First-principles data

formula & space group & case & functional & remark & result \\
\hline
Fe2ScF9 & P-3m1 & (10-10) surface, ending in half a plane of F over FeF, 2 F and ScF, from the bulk band edges & HSE06 & - & electron affinity (EA) 6.09 eV \\
BiAsTe3 & P21/m & (10-2) surface, ending in Te over BiTe, As and Te & r2SCAN+rVV10 & - & displacement of surface tellurium atoms away from the middle of the slab 0.21 Å \\
o-hafnia & Pca2$_{1}$, orthorhombic & fluorine-aluminum pair (FO–AlHf) & r2SCAN & - & lowest total energy found for defects 3.26 Å apart minus that of the nearest pair in the 0 charge state 0.51 eV; lowest total energy found for defects 3.52 Å apart minus that of the nearest pair in the 0 charge state 0.30 eV; lowest total energy found for defects 4.02 Å apart minus that of the nearest pair in the 0 charge state 0.46 eV; lowest total energy found for defects 4.34 Å apart minus that of the nearest pair in the 0 charge state 0.45 eV; lowest total energy found for defects 4.46 Å apart minus that of the nearest pair in the 0 charge state 0.34 eV; lowest total energy found for defects 4.75 Å apart minus that of the nearest pair in the 0 charge state 0.46 eV \\
tetragonal NaZnP & P4/nmm, tetragonal & substitutional iron impurity at the zinc site (FeZn) & r2SCAN with HSE06 band edges & - & emission linewidth at 300 K for hole capture by the -1 charge state 0.32 eV \\
triclinic K$_{3}$AlAs$_{2}$ & P$\bar{1}$, triclinic & aluminum antisite on the arsenic site (AlAs), Wyckoff position 2i (0.3, 0.66, 0.81) & r2SCAN+rVV10 with HSE06 band edges & - & E$_{ZPL}$ (hole capture, initial charge -1) 0.73 eV; relaxation energy for hole capture in charge state -1 0.27 eV; mean phonon energy ħω for hole capture at q = -1 27 meV; Huang–Rhys factor (lower bound) for hole capture in the -1 charge state 10.3; crossing-point barrier for nonradiative multiphonon hole capture by the center in charge state -1 0.19 eV; emission maximum assuming radiative hole capture by a center of charge -1 0.46 eV \\
monoclinic IGZO & P2/m, monoclinic & nitrogen-magnesium pair (NO–MgZn), ordered alloy phase & r2SCAN & Mg_Zn–N_O(+4) has rearranged away from the named sites; Mg_Zn–N_O(+4) may not be converged; N_O(+4) may not be converged & E$_{b}$ (Mg$_{\mathrm{Zn}}^{0}$ + N$_{\mathrm{O}}^{4+}$ → (Mg$_{\mathrm{Zn}}$-N$_{\mathrm{O}}$)$^{4+}$, isolated defects minus complex) -0.70 eV \\
MnFe2B4 & Immm & (011) surface, ending in B over Fe & r2SCAN & - & workfunction 5.07 eV \\
SrP2 & P21/c & C on P's site, site 4e at 0.16 0.69 0.33 & r2SCAN with HSE06 band edges & - & E$_{ZPL}$ (hole capture, initial charge -1) 0.87 eV; relaxation energy for hole capture in charge state -1 0.44 eV; mean phonon energy ħω for hole capture at q = -1 30 meV; Huang–Rhys factor (lower bound) for hole capture in the -1 charge state 14.6; crossing-point barrier for nonradiative multiphonon hole capture by the center in charge state -1 0.11 eV; emission maximum assuming radiative hole capture by a center of charge -1 0.43 eV \\